{"formula": "PtTa₃N", "sg": "P2₁/m", "xc": "r²SCAN", "average atomic basin volume of tantalum from Bader analysis [Å³]": 14.3, "average atomic basin volume of platinum from Bader analysis [Å³]": 20.2, "average atomic basin volume of nitrogen from Bader analysis [Å³]": 9.7}
{"formula": "Ta₃₂N₃", "sg": "P2/m", "xc": "r²SCAN", "average atomic basin volume of tantalum from Bader analysis [Å³]": 17.6, "average atomic basin volume of nitrogen from Bader analysis [Å³]": 10.0}
{"formula": "LuRaSi₄N₇", "sg": "P6₃mc", "xc": "r²SCAN", "average atomic basin volume of radium from Bader analysis [Å³]": 23.5, "average atomic basin volume of lutetium from Bader analysis [Å³]": 11.8, "average atomic basin volume of silicon from Bader analysis [Å³]": 3.5, "average atomic basin volume of nitrogen from Bader analysis [Å³]": 15.2}
{"formula": "KNa2Sn2Cl7", "sg": "Imm2", "xc": "r2SCAN+rVV10", "average atomic basin volume of potassium from Bader analysis [Å³]": 23.6, "average atomic basin volume of sodium from Bader analysis [Å³]": 9.3, "average atomic basin volume of tin from Bader analysis [Å³]": 22.4, "average atomic basin volume of chlorine from Bader analysis [Å³]": 34.7}
{"formula": "CdHg₂K₃F₉", "sg": "P-3m1", "xc": "r²SCAN", "average atomic basin volume of potassium from Bader analysis [Å³]": 22.2, "average atomic basin volume of mercury from Bader analysis [Å³]": 17.6, "average atomic basin volume of cadmium from Bader analysis [Å³]": 13.9, "average atomic basin volume of fluorine from Bader analysis [Å³]": 16.9}
{"formula": "VTiB₃", "sg": "Cmcm", "xc": "r²SCAN", "average atomic basin volume of titanium from Bader analysis [Å³]": 8.0, "average atomic basin volume of vanadium from Bader analysis [Å³]": 9.2, "average atomic basin volume of boron from Bader analysis [Å³]": 8.7}
{"formula": "Ca2BiSbO6", "sg": "R3", "xc": "r²SCAN", "average atomic basin volume of calcium from Bader analysis [Å³]": 12.2, "average atomic basin volume of bismuth from Bader analysis [Å³]": 18.2, "average atomic basin volume of antimony from Bader analysis [Å³]": 9.4, "average atomic basin volume of oxygen from Bader analysis [Å³]": 15.0}
{"formula": "LaCu2GaSn", "sg": "P4/nmm", "xc": "r²SCAN", "average atomic basin volume of lanthanum from Bader analysis [Å³]": 22.6, "average atomic basin volume of copper from Bader analysis [Å³]": 16.8, "average atomic basin volume of gallium from Bader analysis [Å³]": 18.4, "average atomic basin volume of tin from Bader analysis [Å³]": 24.7}
{"formula": "C₁₆H₁₄O₆Zn", "sg": "P2₁", "xc": "r2SCAN+rVV10", "average atomic basin volume of zinc from Bader analysis [Å³]": 10.4, "average atomic basin volume of hydrogen from Bader analysis [Å³]": 5.3, "average atomic basin volume of carbon from Bader analysis [Å³]": 9.4, "average atomic basin volume of oxygen from Bader analysis [Å³]": 15.9}
{"formula": "In2CrF8", "sg": "C2/m", "xc": "r2SCAN+U", "average atomic basin volume of indium from Bader analysis [Å³]": 10.9, "average atomic basin volume of chromium from Bader analysis [Å³]": 10.9, "average atomic basin volume of fluorine from Bader analysis [Å³]": 14.3}
{"formula": "TcAlSrO₅", "sg": "C2/c", "xc": "r²SCAN", "average atomic basin volume of strontium from Bader analysis [Å³]": 16.5, "average atomic basin volume of aluminum from Bader analysis [Å³]": 3.6, "average atomic basin volume of technetium from Bader analysis [Å³]": 9.5, "average atomic basin volume of oxygen from Bader analysis [Å³]": 14.6}
{"formula": "YRuSb2", "sg": "P4/nmm", "xc": "r²SCAN", "average atomic basin volume of yttrium from Bader analysis [Å³]": 15.9, "average atomic basin volume of ruthenium from Bader analysis [Å³]": 19.6, "average atomic basin volume of antimony from Bader analysis [Å³]": 28.3}